Task: estimate the LDA result for anatase TiO2 with 1 Hf for Ti in 8 formula units ((101) film at -2% biaxial strain, space group Cm, the ideal anatase cell's axes, single domain at 0 K and fixed strain) (remark: the same calculation in r2SCAN+rVV10 missed its lab check).
Answer: relative permittivity normal to the film between −1 and +1 MV/cm 61.5, induced OOP polarization at 1 MV/cm (dielectrically stiffer sense) 5.03 μC/cm2 and energy-storage density W at 1 MV/cm normal to the film in the stiffer sense 2.46 J/cm³

Task: estimate the PBEsol result for the Sr4Ti3O10 member of the Ruddlesden-Popper homologous series ((001) film at -3% biaxial strain, space group Cmce, the ideal Ruddlesden-Popper cell's axes a ≤ b, single domain at 0 K and fixed strain) (remark: the same calculation in r2SCAN+rVV10 missed its lab check; the Ruddlesden-Popper cell can't hold tilts that may lower it).
Answer: relative permittivity normal to the film between −1 and +1 MV/cm 66.1, electric-field-induced polarisation normal to the film plane at 1 MV/cm 5.76 μC/cm2 and energy-storage density W at 1 MV/cm normal to the film 2.83 J/cm³

Q: What does r²SCAN+rVV10 with PBEsol's Born charges and ε∞ give for SrTiO3 (perovskite, 4 f.u. cell, 3 Ba in place of Sr) (lowest arrangement found, (001) film at -3% biaxial strain, space group P4mm, pseudocubic axes a ≤ b, single domain at 0 K and fixed strain) (remark: this method missed its lab check; for one orientation of the dopants; the cell is polar, so this may be a frozen ferroelectric's response; omits the quantum motion that keeps real SrTiO3 non-polar)?
A: The relative permittivity normal to the film between −1 and +1 MV/cm is 21.2, the induced OOP polarization at 1 MV/cm (dielectrically stiffer sense) is 1.76 μC/cm2 and the energy-storage density W at 1 MV/cm normal to the film in the stiffer sense is 0.87 J/cm³.

Task: estimate the LDA result for SrTiO3 (perovskite, 8 f.u. cell, 4 Ca in place of Sr) (one quasi-random cell, stress-free, space group Pmm2, pseudocubic axes a ≤ b ≤ c, single domain at 0 K and fixed strain) (remark: the same calculation in r2SCAN+rVV10 missed its lab check; the perovskite cell's tilts and polarity may come from its cation order; the cell is polar, so this may be a frozen ferroelectric's response; omits the quantum motion that keeps real SrTiO3 non-polar).
Answer: large-signal εr (E ∥ b, ±1 MV/cm) 175, field-induced polarization along b at 1 MV/cm 15.42 μC/cm2 and charged energy density for a b-axis field of 1 MV/cm 5.98 J/cm³

Task: estimate the PBEsol result for anatase TiO2 co-doped with 1 Pb on Ti and 2 F on O sites per 8 formula units (lowest-energy configuration found, relaxed to zero stress, space group P-42m, parent anatase axes with a ≤ b, single domain at 0 K and constant strain) (remark: the same calculation in r2SCAN+rVV10 missed its lab check).
Answer: large-signal εr (E ∥ b, ±1 MV/cm) 50.8, field-induced polarization along b at 1 MV/cm 4.41 μC/cm2 and charged energy density for a b-axis field of 1 MV/cm 2.17 J/cm³

Q: What does LDA give for the rock-salt phase of SrO (stress-free, space group Fm-3m, pseudocubic axes a ≤ b ≤ c, single domain at 0 K and fixed strain) (remark: not checked against measurements)?
A: The εr along c between E = −1 and +1 MV/cm is 18.7, the P_ind along c (E = 1 MV/cm) is 1.57 μC/cm2 and the energy-storage density W at E = 1 MV/cm (E ∥ c) is 0.79 J/cm³.

Q: What does PBEsol give for anatase TiO2:N,F (1 N and 1 F at O sites, 16-formula-unit cell) (lowest arrangement found, stress-free, space group Pmm2, the ideal anatase cell's axes a ≤ b, single domain at 0 K and fixed strain) (remark: the same calculation in r2SCAN+rVV10 missed its lab check)?
A: The large-signal εr (E ∥ b, ±1 MV/cm) is 62.8, the field-induced polarization along b at 1 MV/cm is 5.48 μC/cm2 and the charged energy density for a b-axis field of 1 MV/cm is 2.72 J/cm³.

Q: What does PBEsol give for perovskite SrZrO3 with 6 Ba for Sr in 8 formula units (one quasi-random cell, stress-free, space group P21/m, pseudocubic axes a ≤ b ≤ c, single domain at 0 K and fixed strain) (remark: not checked against measurements)?
A: The large-signal εr (E ∥ b, ±1 MV/cm) is 55.8, the field-induced polarization along b at 1 MV/cm is 4.86 μC/cm2 and the charged energy density for a b-axis field of 1 MV/cm is 2.44 J/cm³.